Simulation summary

LiLaTl₂ [Fm3̄m, #225]
functional: DFT-r2SCAN
lightness (L*): 81
CIELAB a* (+ red, − green): 4
b* coordinate in CIELAB colour space: -2
chroma (C*_ab): 4

CaZn₁₁Ga [C2/m, #12]
functional: DFT-r2SCAN
lightness (L*): 90
CIELAB a* (+ red, − green): -1
b* coordinate in CIELAB colour space: 0.00
chroma (C*_ab): 1

ScHCl [R3̄m, #166]
functional: r2SCAN+rVV10
lightness (L*): 63
CIELAB a* (+ red, − green): 9
b* coordinate in CIELAB colour space: -12
chroma (C*_ab): 15

Ru [R3̄m, #166]
functional: DFT-r2SCAN
lightness (L*): 89
CIELAB a* (+ red, − green): -1
b* coordinate in CIELAB colour space: -1
chroma (C*_ab): 1

Bi₂Nb₃Se₆ [P6₃/mcm, #193]
functional: r2SCAN+rVV10
lightness (L*): 68
CIELAB a* (+ red, − green): 0.00
b* coordinate in CIELAB colour space: -1
chroma (C*_ab): 1

La2MgPt4Zn3 [P-4m2]
functional: DFT-r2SCAN
lightness (L*): 77
CIELAB a* (+ red, − green): 4
b* coordinate in CIELAB colour space: 7
chroma (C*_ab): 8

Ba₂Pd₅P [I4mm, #107]
functional: DFT-r2SCAN
lightness (L*): 73
CIELAB a* (+ red, − green): -1
b* coordinate in CIELAB colour space: 6
chroma (C*_ab): 6

In₅Ge [Cmmm, #65]
functional: DFT-r2SCAN
lightness (L*): 95
CIELAB a* (+ red, − green): 0.00
b* coordinate in CIELAB colour space: 0.00
chroma (C*_ab): 0.00

CaGa₂Sb₂ [R3̄m, #166]
functional: r2SCAN+rVV10
lightness (L*): 74
CIELAB a* (+ red, − green): -2
b* coordinate in CIELAB colour space: -3
chroma (C*_ab): 4

MgInSn [P2/m, #10]
functional: DFT-r2SCAN
lightness (L*): 94
CIELAB a* (+ red, − green): -1
b* coordinate in CIELAB colour space: 6
chroma (C*_ab): 6

Ti₄Ru₅Ge [P4/mmm, #123]
functional: DFT-r2SCAN
lightness (L*): 81
CIELAB a* (+ red, − green): 1
b* coordinate in CIELAB colour space: -3
chroma (C*_ab): 3

Sc₂Zr₂N₃ [C2/m, #12]
functional: DFT-r2SCAN
lightness (L*): 74
CIELAB a* (+ red, − green): 4
b* coordinate in CIELAB colour space: 2
chroma (C*_ab): 4

Ni₄InSb [Cmcm, #63]
functional: DFT-r2SCAN
lightness (L*): 80
CIELAB a* (+ red, − green): 1
b* coordinate in CIELAB colour space: 9
chroma (C*_ab): 9

BaAg9Zn3 [C2/m]
functional: DFT-r2SCAN
lightness (L*): 91
CIELAB a* (+ red, − green): 0.00
b* coordinate in CIELAB colour space: 4
chroma (C*_ab): 4

Ca2Mg2Zn15 [R-3m]
functional: DFT-r2SCAN
lightness (L*): 88
CIELAB a* (+ red, − green): -1
b* coordinate in CIELAB colour space: 0.00
chroma (C*_ab): 2

Hf₂Ru₅GaB₂ [P4/mbm, #127]
functional: DFT-r2SCAN
lightness (L*): 72
CIELAB a* (+ red, − green): 1
b* coordinate in CIELAB colour space: -3
chroma (C*_ab): 3

NdRh3B [Pm-3m]
functional: DFT-r2SCAN
lightness (L*): 78
CIELAB a* (+ red, − green): 1
b* coordinate in CIELAB colour space: -4
chroma (C*_ab): 4

TaRhPd [Cmcm, #63]
functional: DFT-r2SCAN
lightness (L*): 78
CIELAB a* (+ red, − green): 1
b* coordinate in CIELAB colour space: -1
chroma (C*_ab): 1

Ti₂Pd₄Cu₃ [C2/m, #12]
functional: DFT-r2SCAN
lightness (L*): 79
CIELAB a* (+ red, − green): 1
b* coordinate in CIELAB colour space: -1
chroma (C*_ab): 2

CoNi₃P₂ [Ibam, #72]
functional: DFT-r2SCAN
lightness (L*): 75
CIELAB a* (+ red, − green): 2
b* coordinate in CIELAB colour space: -1
chroma (C*_ab): 2

Ti₂Cu₄Zn [Immm, #71]
functional: DFT-r2SCAN
lightness (L*): 82
CIELAB a* (+ red, − green): -2
b* coordinate in CIELAB colour space: 6
chroma (C*_ab): 6

WMoCr₂ [Fm3̄m, #225]
functional: DFT-r2SCAN
lightness (L*): 82
CIELAB a* (+ red, − green): -2
b* coordinate in CIELAB colour space: 1
chroma (C*_ab): 3

Ca₄Ag₂O [I4/mmm, #139]
functional: DFT-r2SCAN
lightness (L*): 84
CIELAB a* (+ red, − green): -18
b* coordinate in CIELAB colour space: 32
chroma (C*_ab): 36

Y₂PtAuGa₄ [Amm2, #38]
functional: DFT-r2SCAN
lightness (L*): 78
CIELAB a* (+ red, − green): 1
b* coordinate in CIELAB colour space: 2
chroma (C*_ab): 2

Sc₂BiAs [P6₃/mmc, #194]
functional: DFT-r2SCAN
lightness (L*): 73
CIELAB a* (+ red, − green): -1
b* coordinate in CIELAB colour space: -6
chroma (C*_ab): 6

Hf₃TiIn₂C₂ [P3m1, #156]
functional: DFT-r2SCAN
lightness (L*): 76
CIELAB a* (+ red, − green): -2
b* coordinate in CIELAB colour space: 3
chroma (C*_ab): 4

SrCu₄Ga₂ [I4/mcm, #140]
functional: DFT-r2SCAN
lightness (L*): 74
CIELAB a* (+ red, − green): 7
b* coordinate in CIELAB colour space: 2
chroma (C*_ab): 8

Ca₃Cu₃Ga₈ [C2/m, #12]
functional: DFT-r2SCAN
lightness (L*): 84
CIELAB a* (+ red, − green): 2
b* coordinate in CIELAB colour space: 4
chroma (C*_ab): 4

FePd₂Pt [P4/mmm, #123]
functional: DFT-r2SCAN
lightness (L*): 86
CIELAB a* (+ red, − green): 0.00
b* coordinate in CIELAB colour space: 3
chroma (C*_ab): 3

Sc₄MgCu₅ [P4/mmm, #123]
functional: DFT-r2SCAN
lightness (L*): 74
CIELAB a* (+ red, − green): 0.00
b* coordinate in CIELAB colour space: 14
chroma (C*_ab): 14

InVF₂ [R3̄m, #166]
functional: r2SCAN+U+rVV10
lightness (L*): 85
CIELAB a* (+ red, − green): 0.00
b* coordinate in CIELAB colour space: 0.00
chroma (C*_ab): 0.00

YPd₄AuAl₂ [I4/mmm, #139]
functional: DFT-r2SCAN
lightness (L*): 77
CIELAB a* (+ red, − green): -2
b* coordinate in CIELAB colour space: -1
chroma (C*_ab): 2